Simulation summary

ZnCd₂Mg₃O₆ [#12] / AM05 (remark: doubtful: it includes the strain energy of another functional's geometry) / energy of mixing from Mg5ZnO6 and Cd5ZnO6 in the C2/m structure: 45.47 meV/atom